Calculated properties

MgCu2SiS4 (space group I-42m), point defect Sb(Si), 1 in every 4 substituted by r2SCAN -> substitution energy 2.71 eV
LaBiO4 (space group C2/c) by HSE06 -> calculated band gap 2.67 eV
KLiCu2Br4 (space group I222), (001) slab, 12.5-Å-thick slab by HSE12s -> ionization energy 6.61 eV
La3RhZn3SnGe (space group P-6) by r2SCAN -> density 7.273 g/cm³, mean distance to the nearest neighbour 2.780 Å, lattice constant a 7.163 Å, lattice constant c 4.662 Å, mean distance from Sn to its 9 nearest neighbours 3.141 Å, mean distance from Ge to its 9 nearest neighbours 3.078 Å
PbCd3S4 (space group Cm) by r2SCAN -> bulk modulus 37 GPa
Rb4Ag2As2SeS7 (space group P1), middle one of the dopant pairs by PBEsol -> interaction energy of the pair (negative for attraction) -0.033 eV
Ta5Ru6Pt (space group Immm) by MACE-MPA-0 (machine-learned potential) -> shear modulus (Hill average) 108.5 GPa, Young's modulus (Hill average) 287.3 GPa, Poisson's ratio (Hill average) 0.323, longitudinal speed of sound in a polycrystal 5.275 km/s, transverse speed of sound in a polycrystal 2.696 km/s, elastic Debye temperature 358.3 K
Rh3Ga (space group Pm-3m), (111) slab, 6.6-Å-thick slab by HSE12s -> calculated band gap 0.00 eV
Ti2MnFe (space group Fm-3m), neutral Mn-on-Ti antisite, 32-atom cell, from the pure elements by r²SCAN+rVV10 (remark: doubtful) -> formation energy 1.29 eV
antiperovskite Fe3NiN by optPBE-vdW -> density of states within about 0.4 eV of the Fermi level 1.158 states/eV per atom, spin polarisation near the Fermi level -39.47 %, largest spin moment on one atom 2.067 μB
Rh5Co (space group P-3m1), (10-10) slab, 9.2-Å-thick slab by r2SCAN -> work function 4.74 eV
ZrMoZn4 (space group F-43m), point defect Zr(Zn)^0, 24-atom cell, chemical potentials of the pure elements by BEEF-vdW -> formation energy 1.14 eV
Sr2CaGa2Ge2 (space group Immm), (010) slab, 6.9-Å-thick slab by optB88-vdW (remark: doubtful) -> density of states within about 0.2 eV of the Fermi level 0.607 states/eV per atom
FePt3 (space group P4/mmm) by PBEsol+DMFT -> largest lasting moment of a d shell in the paramagnet 2.913 μB, largest instantaneous moment of a d shell 3.052 μB
MgZn5S3Te3 (space group P3m1), point defect V(Te)^0 (site 2 of 3), 36-atom cell, chemical potentials of the pure elements by vdW-DF-cx (remark: doubtful: it includes the strain energy of another functional's geometry) -> formation energy 2.35 eV
La3Pt3P2 (space group Cmcm), (010) surface, 11.0 Å film by r2SCAN -> density of states within about 0.2 eV of the Fermi level 0.452 states/eV per atom
Ti3In (space group Pm-3m), neutral Ti-on-In antisite, 32-atom cell by HSE06 -> density of states within about 0.4 eV of the Fermi level 0.887 states/eV per atom
MgSO4 (space group F-43m) by r2SCAN -> onset of strong absorption (10 per μm) 8.906 eV, reflectance at 589 nm 2.494 %, refractive index at 589 nm 1.375, extinction coefficient at 589 nm 0.000, refractive index at 193 nm 1.476, extinction coefficient at 193 nm 0.000; vs experimental value: MgSO4 (phase not stated): refractive index 1.56 (293 K)
CaO4Cl2, neutral O vacancy in a sheet, 28-atom cell, from the pure elements by PBEsol -> formation energy 0.47 eV
thallium hexachloroplatinate (Tl2PtCl6) (space group Fm-3m), (111) slab, 22.4-Å-thick slab by PBEsol -> surface energy 0.06 J/m2
La3GaC (space group C2/m) by SevenNet-0 (machine-learned potential) (remark: doubtful: it relaxed to a cell whose proportions differ from the given one's by over 8%) -> formation energy -0.31 eV/atom
Au5Zn4Al (space group P4/mmm), (110) surface, 4.5 Å film by HSE06 -> calculated band gap 0.00 eV
Ta4NbV3C8 (space group Pmm2), neutral Ta vacancy (site 2 of 3), 32-atom cell by PBEsol -> density of states within about 0.4 eV of the Fermi level 0.365 states/eV per atom
RuPdGaAl (space group F-43m), point defect Si(Ga), 1 in every 8 substituted by r2SCAN -> density of states within about 0.4 eV of the Fermi level 0.388 states/eV per atom
ThPd2Ge2, (100) film, thickness t ≈ 8 Å by r2SCAN -> density of states within about 0.2 eV of the Fermi level 0.703 states/eV per atom
CeTi2O6 (space group P-31m), (11-20) surface, 10.1 Å film by MGGAC -> electron affinity 5.51 eV
InSiO3 (space group P-31m), (11-20) slab, 7.1-Å-thick slab by LDA -> ionization energy 7.13 eV
LaNi2GeN (space group Cmcm), (100) slab, 7.3-Å-thick slab by PET-OMat-S (machine-learned potential) -> surface energy 1.34 J/m2
LiH2N, point defect Ni(Li) in a sheet, x_Ni = 25% by MS2 -> ionization energy 3.98 eV
TaAsTe (space group Immm), (001) slab, 6.4-Å-thick slab by r2SCAN -> mean distance to the nearest neighbour 2.767 Å, distance between the film's outermost nuclei 5.461 Å, shortest distance between two atoms 2.609 Å
La3ScZn4 (space group P4/mmm) by PBEsol -> density of states within about 0.2 eV of the Fermi level 0.992 states/eV per atom, shear modulus (Hill average) 22.87 GPa, Young's modulus (Hill average) 60.53 GPa, elastic constant C11 69.79 GPa, elastic constant C12 42.67 GPa, elastic constant C13 55.28 GPa
Pd3NiSe8 (space group C2/m), sheet, 1-layer by rVV10 -> electron affinity 5.04 eV